Calculated properties

[r2SCAN+rVV10] rubidium plutonium chloride Rb2PuCl5 [Pnma]: bulk modulus B0 = 22 GPa
[r²SCAN] silver bismuth selenide Ag5BiSe5 [C2/m]: bulk modulus B0 = 46 GPa
[r²SCAN] Sc6PSe2S3 [C2/m]: bulk modulus B0 = 94 GPa
[r2SCAN+rVV10] cubic perovskite CsCdBr3 [Pm-3m]: bulk modulus B0 = 32 GPa
[r²SCAN] Ca2Pd3CuAl4 intermetallic [P-4m2]: bulk modulus B0 = 91 GPa
[r²SCAN] Sc2Zr4In3 [C2/m]: bulk modulus B0 = 85 GPa
[r²SCAN] Mg2RhCu2 intermetallic [R-3m]: bulk modulus B0 = 102 GPa
[r²SCAN] Zr4PdAl intermetallic [I422]: bulk modulus B0 = 116 GPa